[r²SCAN+rVV10 on rescaled r²SCAN geometries] platinum dialuminide [Fm-3m, no. 225], bound C–vacancy pair, with the vacancy on the Al site,, C adjacent to 4 Al and 1 Pt, with off-site displacement of host Pt (remark: not checked against measurements; the lowest interstitial has a host atom off its site, which may take a high barrier to reach; in the undisturbed crystal it would dissolve less, bind to vacancies more strongly and perhaps move faster): vacancy trapping energy of interstitial carbon neglecting zero-point energy (positive when trapping is favorable) = 0.57 eV, zero-point-corrected vacancy binding energy E_bind of interstitial C (ZPE from r2SCAN, positive when binding is favorable) = 0.55 eV
[r²SCAN+rVV10 on rescaled r²SCAN geometries] vanadium disilicide [P6_222, no. 180], bound C–vacancy pair, with the vacancy on the V site,, 4 Si and 1 V around the carbon atom (remark: not checked against measurements): vacancy trapping energy of interstitial carbon neglecting zero-point energy (positive when trapping is favorable) = 0.90 eV, zero-point-corrected vacancy binding energy E_bind of interstitial C (ZPE from r2SCAN, positive when binding is favorable) = 0.89 eV
[r²SCAN+rVV10 on rescaled r²SCAN geometries] ditantalum nitride [P-31m, no. 162], bound C–vacancy pair, with the vacancy on the Ta site,, 5-fold Ta-coordinated C, matrix N moved away from the lattice positions (remark: not checked against measurements; the lowest interstitial has a host atom off its site, which may take a high barrier to reach; in the undisturbed crystal it would dissolve less, bind to vacancies more strongly and perhaps move faster): vacancy trapping energy of interstitial carbon neglecting zero-point energy (positive when trapping is favorable) = 0.18 eV, zero-point-corrected vacancy binding energy E_bind of interstitial C (ZPE from r2SCAN, positive when binding is favorable) = 0.19 eV
[r²SCAN+rVV10 on rescaled r²SCAN geometries] palladium silicide [P-62m, no. 189], bound C–vacancy pair, with the vacancy on the Pd site,, most stable Pd vacancy site, C with 2 Si and 2 Pd neighbors (remark: not checked against measurements): vacancy trapping energy of interstitial carbon neglecting zero-point energy (positive when trapping is favorable) = 0.24 eV, zero-point-corrected vacancy binding energy E_bind of interstitial C (ZPE from r2SCAN, positive when binding is favorable) = 0.24 eV